DFT results

Formula	Space group	Functional	Result
thallium barium iron fluoride (Tl2BaFe3F12)	#12	r²SCAN+U shifted to the HSE06 gap	computed E_onset − Eg 0.00 eV; lowest photon energy with direct absorption coefficient α_dir ≥ 10 μm⁻¹ 1.24 eV; 589 nm absorption coefficient due to k-conserving transitions 0.00 per μm
intermetallic MgNi2In4	#166	r²SCAN	E_f -0.13 eV per atom
intermetallic Rh6CuGa5	#65	r²SCAN	first-neighbor distance r(Rh–Ga) 2.55 Å; first-neighbor distance r(Rh–Cu) 2.61 Å
potassium thallium neptunium chloride (KTlNpCl6)	#163	r²SCAN+rVV10	average electron effective mass 28.00 m0
zirconium chromium silicide (Zr2Cr4Si5)	#72	r²SCAN	highest spin moment in any atom-centred sphere 1.86 μB; energy difference E_non-AM − EAM between the most stable non-altermagnetic and altermagnetic orders -31 meV per magnetic atom
barium holmium uranium oxide (Ba2HoUO6)	#87	r²SCAN+U shifted to the HSE06 gap	ordinary-ray index of refraction at a wavelength of 589 nm 2.01; nc(589 nm) 2.04
zirconium palladium antimonide (Zr3Pd4Sb4)	#121	r²SCAN shifted to the HSE06 gap	computed E_onset − Eg 0.50 eV; lowest photon energy with direct absorption coefficient α_dir ≥ 10 μm⁻¹ 1.73 eV; 589 nm absorption coefficient due to k-conserving transitions 40 per μm; ideal solar cell efficiency η (thickness L = 0.5 μm, direct absorption) 18.6 %
NiScTeO6	#102	r²SCAN+U	highest spin moment in any atom-centred sphere 1.11 μB; energy difference E_non-AM − EAM between the most stable non-altermagnetic and altermagnetic orders -13 meV per magnetic atom
intermetallic ScNi12Sn3	#123	r²SCAN	plasma energy ħω_p 2.20 eV; rms band velocity at the Fermi level 2.04 ×10⁵ m/s; ρλ 25.1 ×10⁻¹⁶ Ω m²; minimum plasma frequency 1.69 eV; maximum plasma energy ħω_p 2.41 eV; figure of merit ρλ along the optimal transport axis 20.7 ×10⁻¹⁶ Ω m²
barium ruthenium silver phosphide (BaRuAgP)	#129	r²SCAN	volume-specific absorption cross-section σ_abs/V of a small sphere in H₂O (400–700 nm) 21 μm²/μm³; volume-specific absorption cross-section σ_abs/V of a small sphere in H₂O (700–1350 nm) 7.6 μm²/μm³
intermetallic Sr3Rh3Cu8	#71	r²SCAN	worst-axis ρ0λ 37.8 ×10⁻¹⁶ Ω m²
intermetallic Mo2CuGa5	#115	r²SCAN	imaginary part of the interband dielectric function at 3 eV 23; imaginary part of the interband dielectric function at 5 eV 20